Computed values

[DFT-HSE06] gallium mononitride (GaN), pair made of a missing nitrogen atom and a substitutional iron impurity at the gallium site, charge +3, spin 5/2, about C3v symmetry, nucleus: Fe with 4 N at 1.90 to 2.33 Å and 3 Ga at 2.71 Å, part of the defect and with the most spin (remark: transition-metal guests' couplings missed their lab check; the orbital term is left out, and may be large): ⁵⁷Fe hyperfine coupling constant A1 (principal values A1, A2, A3 in order of increasing magnitude) = -4.22 MHz, ⁵⁷Fe hyperfine coupling constant A2 (principal values A1, A2, A3 in order of magnitude) = -4.22 MHz, principal ⁵⁷Fe hyperfine coupling constant of largest magnitude = -5.18 MHz, core-polarization contribution to the ⁵⁷Fe isotropic hyperfine coupling constant = -26.6 MHz
[DFT-HSE06] bixbyite In2O3 (Ia-3), Fe on In's site, charge +1, spin 2, on the In site with 6 O at a mean 2.19 Å, about C2 symmetry, nucleus: Fe with 6 O at 1.87 to 2.15 Å, part of the defect and with the most spin (remark: transition-metal guests' couplings missed their lab check; the orbital term is left out, and may be large): ⁵⁷Fe hyperfine coupling constant A1 (principal values A1, A2, A3 in order of increasing magnitude) = -9.75 MHz, ⁵⁷Fe hyperfine coupling constant A2 (principal values A1, A2, A3 in order of magnitude) = -17.0 MHz, principal ⁵⁷Fe hyperfine coupling constant of largest magnitude = -17.5 MHz, core-polarization contribution to the ⁵⁷Fe isotropic hyperfine coupling constant = -32.6 MHz
[DFT-HSE06] alpha-aluminum(III) oxide, substitutional iron impurity at the aluminum site, charge +1, spin 1, about C1 symmetry, nucleus: Fe with 6 O at 1.84 to 1.92 Å, part of the defect and with the most spin (remark: transition-metal guests' couplings missed their lab check; the orbital term is left out, and may be large): ⁵⁷Fe hyperfine coupling constant A1 (principal values A1, A2, A3 in order of increasing magnitude) = 11.2 MHz, ⁵⁷Fe hyperfine coupling constant A2 (principal values A1, A2, A3 in order of magnitude) = -26.4 MHz, principal ⁵⁷Fe hyperfine coupling constant of largest magnitude = -28.2 MHz, core-polarization contribution to the ⁵⁷Fe isotropic hyperfine coupling constant = -34.0 MHz